Compound	Symmetry	Case	Theory	Remark	Ea(H₂(g) dissociative adsorption, this run's XC functional) [eV]	Activation energy for H₂* dissociation (this run's DFT functional) [eV]	ETS for H₂ dissociation with this run's functional [eV]	Dissociative adsorption energy of H₂ (adjacent fragments) with the functional used in this run [eV]
mercury tin selenide (Hg₂SnSe₄)	I4̄, No. 82	(001) surface	r2SCAN+rVV10	on (001), next to Hg and Se	0.89	0.96	0.89	0.21